Simulation summary

- Co₂CaF₆ [P3̄1m, trigonal]: r2SCAN+U (remark: without scattering by spins) lattice thermal conductivity along a at 300 K by the Boltzmann equation in r2SCAN+U 6.63 W/(m K), lattice thermal conductivity along b at 300 K by the Boltzmann equation in r2SCAN+U 6.63 W/(m K), lattice thermal conductivity along c at 300 K by the Boltzmann equation in r2SCAN+U 4.79 W/(m K), lattice thermal conductivity in its best direction at 300 K by the Boltzmann equation in r2SCAN+U 6.63 W/(m K), mean lattice thermal conductivity with one isotope of each element at 300 K by the Boltzmann equation in r2SCAN+U 6.02 W/(m K)
- Li₂MnF₆ (lithium hexafluoromanganate(IV)) [P4₂/mnm, tetragonal]: r2SCAN+U (remark: without scattering by spins) lattice thermal conductivity along a at 300 K by the Boltzmann equation in r2SCAN+U 3.71 W/(m K), lattice thermal conductivity along b at 300 K by the Boltzmann equation in r2SCAN+U 3.71 W/(m K), lattice thermal conductivity along c at 300 K by the Boltzmann equation in r2SCAN+U 2.91 W/(m K), lattice thermal conductivity in its best direction at 300 K by the Boltzmann equation in r2SCAN+U 3.71 W/(m K), mean lattice thermal conductivity with one isotope of each element at 300 K by the Boltzmann equation in r2SCAN+U 3.45 W/(m K)
- Mo₂Fe₂MgO₈Cl₂ [C2/m, monoclinic]: r2SCAN+U (remark: without scattering by spins) lattice thermal conductivity along a at 300 K by the Boltzmann equation in r2SCAN+U 1.99 W/(m K), lattice thermal conductivity along b at 300 K by the Boltzmann equation in r2SCAN+U 1.90 W/(m K), lattice thermal conductivity along c at 300 K by the Boltzmann equation in r2SCAN+U 1.85 W/(m K), lattice thermal conductivity in its best direction at 300 K by the Boltzmann equation in r2SCAN+U 2.01 W/(m K), mean lattice thermal conductivity with one isotope of each element at 300 K by the Boltzmann equation in r2SCAN+U 1.93 W/(m K)
- Cu₃GdBa₂O₆ [P4/mmm, tetragonal]: r2SCAN+U (remark: without scattering by spins) lattice thermal conductivity along a at 300 K by the Boltzmann equation in r2SCAN+U 5.13 W/(m K), lattice thermal conductivity along b at 300 K by the Boltzmann equation in r2SCAN+U 5.13 W/(m K), lattice thermal conductivity along c at 300 K by the Boltzmann equation in r2SCAN+U 2.04 W/(m K), lattice thermal conductivity in its best direction at 300 K by the Boltzmann equation in r2SCAN+U 5.13 W/(m K), mean lattice thermal conductivity with one isotope of each element at 300 K by the Boltzmann equation in r2SCAN+U 4.13 W/(m K)